Ga2AlAs2Sb [P3m1], neutral Sb interstitial, 24-atom cell, from the pure elements
functional: PBE
remark: doubtful
defect formation energy: 3.1 eV

TiSnSe [P3m1], (11-20) surface, 5.0 Å film
functional: r2SCAN
surface energy: 0.5 J/m²

orthorhombic ordered Zr0.5Ti0.5Li [Imma, No. 74]
functional: PW91
longitudinal speed of sound in a polycrystal: 4.178 km/s
transverse speed of sound in a polycrystal: 2.309 km/s
elastic Debye temperature: 282.0 K

tetragonal Sr2HfTiO6 [I4/m, No. 87], (100) surface plane, 5.6 Å slab
functional: PBEsol
electron affinity: 1.8 eV

tetragonal Co3O4 [I41/amd, No. 141], neutral vacant Co site (6-fold site), 28-atom simulation cell
functional: PBE
remark: doubtful: the cells may be in different spin or electronic states, so their differences needn't come from the stated change
mean outward shift of the defect site's first shell of neighbours: 0.130 Å
largest shift of a host atom: 0.175 Å

hexagonal Hf2Ru2AsP [P-6, No. 174], As-site Si (next to 6 Hf and 3 Ru), 1/6 substitution
functional: PBE
remark: doubtful: it includes the strain energy of another functional's geometry
substitution energy: -0.4 eV

CoPd [R-3m]
functional: PBE
net moment: 1.1 μB per atom
measured: CoPd (Fm-3m): saturation moment per atom = 1.16 μB (extrapolated to 0 K and infinite field, magnetic induction)

β-SrSi2 [I41/amd, No. 141], (110) surface plane, 7.8 Å slab
functional: PBEsol+D3
work function: 3.4 eV

cubic MnZn [Pm-3m, No. 221], (110) surface plane, 8.3 Å slab
functional: PBEsol
mean distance to the nearest neighbour: 2.561 Å
distance between the film's outermost nuclei: 6.670 Å
shortest distance between two atoms: 2.558 Å

Nb3V2N5 [Amm2], (010) surface, 14.3 Å film
functional: PET-OMAD-S (machine-learned potential)
surface energy: 3.0 J/m²

rhombohedral ordered Cd0.5Zn0.5Te [R3m, No. 160], (11-20) surface plane, 6.8 Å slab
functional: HSE06@PBE
calculated smallest direct gap: 2.248 eV

In2SbBi [P21/m]
functional: SevenNet-l3i5 (machine-learned potential)
volume: 31 Å³ per atom

orthorhombic InGa2As3 [Imm2, No. 44], (100) surface plane, 8.2 Å slab
functional: PBE+D3(BJ)
ionization potential: 4.9 eV

hexagonal TiMoSe4 [P-6m2, No. 187], Se-site I (next to 3 Mo), 1/16 substitution
functional: rev-vdW-DF2
remark: doubtful: it includes the strain energy of another functional's geometry
substitution energy: 0.8 eV

tetragonal Fe4Ni [I4/m, No. 87], (110) surface plane, 8.9 Å slab
functional: PBEsol
net moment: 2.3 μB per atom

rhombohedral MnBi2Te4 [R-3m, No. 166], 2D slab, 2 layers thick
functional: optB88-vdW
ionization potential: 5.0 eV